Simulation summary

Within harmonic transition-state theory on RPBE//rev-vdW-DF2, SiF(CH3)2* dissociation into SiFCH3* and CH3* on Ru(0001) is found to have a log10 of the rate constant of the forward reaction in s⁻¹ at 200 °C of 10.0, a log10 of the rate constant of the forward reaction in s⁻¹ at 300 °C of 10.5, a log10 of the rate constant of the forward reaction in s⁻¹ at 400 °C of 10.8 and a log10 of the reverse rate constant in s⁻¹ at 300 °C, per site at unit coverages of 6.7.